DFT results

| Formula | System | Theory | Remark | Result |
|---|---|---|---|---|
| dissociation of adsorbed MoF6 into adsorbed MoF5 and F on F-precovered Mo(110) (7.1 F atoms per nm²) | surface cell area 1.12 nm² | r2SCAN+rVV10//rev-vdW-DF2 | the same calculation in rev-vdW-DF2 missed its lab check on clean surfaces' barriers; the layer rearranges into a higher form than its reference, and a lower one may exist; an adsorbed state may be short-lived; no saddle, as the path falls straight to the products; further bonds break past the saddle; the top lies below the separated reactants or products | energy barrier of the proposed pathway from the adsorbed reactant -0.03 eV |
| reaction Al(CH3CH(CH2)CH3)2(CH3CH(CH3)O)* → Al(CH3CH(CH2)CH3)(CH3CH(CH3)O)* + CH3CH(CH2)CH3* on Al-terminated Al3Ti(110) | - | RPBE//rev-vdW-DF2 | no saddle, as the path falls straight to the products | energy barrier of the proposed pathway from the adsorbed reactant 0.16 eV; highest energy on the proposed pathway, relative to the vapour-phase reactant -0.15 eV |
| the reaction SiH2* → SiH* + H* on Ir(111) | - | RPBE//rev-vdW-DF2 | no saddle was found on the path | energy barrier of the proposed pathway from the adsorbed reactant 0.00 eV |
| reaction Al(C2H5)(Cp)* → Al(C2H5)* + (Cp)* on Al-terminated γ-TiAl(110) | - | r2SCAN+rVV10//rev-vdW-DF2 | the same calculation in rev-vdW-DF2 missed its lab check; no saddle was found on the path; the slab's lower magnetic state isn't used | energy barrier of the proposed pathway from the adsorbed reactant 0.16 eV |
| fluorine transfer from adsorbed SiF2CH3 to the Si-terminated (10-11) surface of hexagonal MoSi2 to form adsorbed SiFCH3 | - | r2SCAN+rVV10//rev-vdW-DF2 | the same calculation in rev-vdW-DF2 missed its lab check; no saddle was found on the path; the top lies below the separated reactants or products | energy barrier of the proposed pathway from the adsorbed reactant -0.01 eV |
| reaction Si2H6* → 2 SiH3* on Si-terminated C54-TiSi2(111) | - | optB88-vdW//rev-vdW-DF2 | the same calculation in rev-vdW-DF2 missed its lab check; no saddle, as the path falls straight to the products | energy barrier of the proposed pathway from the adsorbed reactant 0.38 eV; highest energy on the proposed pathway, relative to the vapour-phase reactant -0.14 eV |
| SiHI2* → SiHI* + I* step on the Ni-terminated δ-Ni2Si(100) slab (axes b < a < c) | - | r2SCAN+rVV10//rev-vdW-DF2 | the same calculation in rev-vdW-DF2 missed its lab check; no saddle was found on the path; further bonds break past the saddle | energy barrier of the proposed pathway from the adsorbed reactant 0.01 eV |
| the reaction SiOH* → OH* + Si* on Ru/Si-terminated CsCl-type RuSi(110) | - | rev-vdW-DF2 | this method missed its lab check; no saddle was found on the path | energy barrier of the proposed pathway from the adsorbed reactant 1.26 eV |
| reaction AlH2(Cp)* → AlH(Cp)* + H* on Al/Ni-terminated NiAl(110) | - | RPBE//rev-vdW-DF2 | no saddle, as the path falls straight to the products | energy barrier of the proposed pathway from the adsorbed reactant 0.13 eV; highest energy on the proposed pathway, relative to the vapour-phase reactant -1.16 eV |
| the reaction Al(CH3CH(CH2)CH3)2(acac)* → Al(CH3CH(CH2)CH3)2* + acac* on Al/Ir-terminated IrAl(110) | acac: acetylacetonate | RPBE//rev-vdW-DF2 | an earlier saddle may be higher; no saddle, and the path may rise further; the reactant is unbound in this method, so this means little | energy barrier of the proposed pathway from the adsorbed reactant 0.90 eV |
| the reaction SiClF2* → SiClF* + F* on Co/Si-terminated CoSi(100) | - | rev-vdW-DF2 | this method missed its lab check; no saddle was found on the path; the top lies below the separated reactants or products | energy barrier of the proposed pathway from the adsorbed reactant 0.51 eV |
| decomposition of adsorbed Mo(cyclo[CCHCHCHCHCH]) to an adsorbed molybdenum atom and adsorbed cyclo[CCHCHCHCHCH] on the silicon-terminated (110) surface of Mo3Si | - | optB88-vdW//rev-vdW-DF2 | the same calculation in rev-vdW-DF2 missed its lab check; no saddle was found on the path; the top lies below the separated reactants or products | energy barrier of the proposed pathway from the adsorbed reactant 1.37 eV |
| reaction Al(CH3CH(CH2)CH3)2(CH2CHCH2)* → Al(CH3CH(CH2)CH3)2* + CH2CHCH2* on Al/Co-terminated CoAl(110) | - | r2SCAN+rVV10//rev-vdW-DF2 | the same calculation in rev-vdW-DF2 missed its lab check; a bond is so stretched that an adsorbate may be little more than its pieces; the program warned about an electronic state; no saddle, as the path falls straight to the products; the slab's lower magnetic state isn't used | energy barrier of the proposed pathway from the adsorbed reactant 0.08 eV |
| the reaction Ru(C2H5)(Cp)* → Ru(Cp)* + C2H5* on Ru(0001) | - | optB88-vdW//rev-vdW-DF2 | the same calculation in rev-vdW-DF2 missed its lab check; no saddle, as the path falls straight to the products | energy barrier of the proposed pathway from the adsorbed reactant 0.23 eV |
| Rh(CH2CHCH2)(CH2CHCH)* → Rh(CH2CHCH2)* + CH2CHCH* on Al/Rh-terminated RhAl(110) | - | r2SCAN+rVV10//rev-vdW-DF2 | the same calculation in rev-vdW-DF2 missed its lab check; no saddle, as the path falls straight to the products | energy barrier of the proposed pathway from the adsorbed reactant 1.12 eV |
| cleavage of iodine from surface-bound WOI2, with WOI and I both staying adsorbed, on tetragonal WSi2(112) terminated by silicon | - | RPBE//rev-vdW-DF2 | the surface itself rearranges; no saddle, as the path falls straight to the products; the top lies below the separated reactants or products | energy barrier of the proposed pathway from the adsorbed reactant -0.32 eV |
| the reaction SiH2F* → SiHF* + H* on Si-terminated IrSi(011) (axes b < a < c) | - | RPBE//rev-vdW-DF2 | no saddle, as the path falls straight to the products | energy barrier of the proposed pathway from the adsorbed reactant 0.33 eV |
| dissociation of Al(CH3CH(CH2)CH3)I2* into AlI2* and CH3CH(CH2)CH3* on Al-terminated Al3Ta(110) | - | rev-vdW-DF2 | this method missed its lab check; no saddle was found on the path; the top lies below the separated reactants or products | energy barrier of the proposed pathway from the adsorbed reactant 0.29 eV; highest energy on the proposed pathway, relative to the vapour-phase reactant -2.04 eV |
| PO* dissociation to O* and P* on the Ni/Si-terminated NiSi(111) surface | - | optB88-vdW//rev-vdW-DF2 | the same calculation in rev-vdW-DF2 missed its lab check; no saddle, as the path falls straight to the products | energy barrier of the proposed pathway from the adsorbed reactant 0.29 eV |
| scission of SiHCl2* into SiHCl* and Cl* on the (011) face of PtSi terminated by Si (axes b < a < c) | - | RPBE//rev-vdW-DF2 | no saddle was found on the path | energy barrier of the proposed pathway from the adsorbed reactant 0.57 eV |
| RhCl(PF3)2(ads) → RhCl(PF3)(ads) + PF3(ads) on Cl-covered Rh(111), initial Cl coverage 2.5 atoms nm⁻² | surface cell area 1.57 nm² | rev-vdW-DF2 | this method missed its lab check on clean surfaces' barriers; it may split as it lands; no saddle, as the path falls straight to the products | energy barrier of the proposed pathway from the adsorbed reactant 0.01 eV |
| dissociation of adsorbed Si2H6 into 2 adsorbed SiH3 on the Si-terminated TaSi2(10-12) surface | - | rev-vdW-DF2 | this method missed its lab check; an adsorbate has partly split; it probably has a faster way to split; no saddle, as the path falls straight to the products | energy barrier of the proposed pathway from the adsorbed reactant 0.19 eV |
| the reaction Co(CH3C(O)CHC(CH2)O)(acac)2* → Co(acac)2* + CH3C(O)CHC(CH2)O* on Si-terminated CoSi2(111) | acac: acetylacetonate | r2SCAN+rVV10//rev-vdW-DF2 | the same calculation in rev-vdW-DF2 missed its lab check; no saddle, as the path falls straight to the products; the top lies below the separated reactants or products | energy barrier of the proposed pathway from the adsorbed reactant -0.43 eV |
| dissociation of adsorbed HI into adsorbed H and I on Co(0001) | - | optB88-vdW//rev-vdW-DF2 | the same calculation in rev-vdW-DF2 missed its lab check; no saddle was found on the path | energy barrier of the proposed pathway from the adsorbed reactant 0.01 eV; highest energy on the proposed pathway, relative to the vapour-phase reactant -0.56 eV |
| PF* + * → F* + P* on Al-terminated RuAl(100), with * a surface site | - | rev-vdW-DF2 | this method missed its lab check; no saddle, as the path falls straight to the products | energy barrier of the proposed pathway from the adsorbed reactant 0.16 eV |
| bond scission of adsorbed Al(CH3)3Br that gives Al(CH3)3* and Br* on tungsten (110) | - | rev-vdW-DF2 | this method missed its lab check; a bond is so stretched that an adsorbate may be little more than its pieces; no saddle, as the path falls straight to the products; further bonds break past the saddle | energy barrier of the proposed pathway from the adsorbed reactant 0.14 eV |
| reaction Ta(N(CH3)2)4N* → Ta(N(CH3)2)3N* + N(CH3)2* on N-terminated ε-TaN(10-11) | - | optB88-vdW//rev-vdW-DF2 | the same calculation in rev-vdW-DF2 missed its lab check; no saddle, as the path falls straight to the products; the top lies below the separated reactants or products | energy barrier of the proposed pathway from the adsorbed reactant -0.06 eV |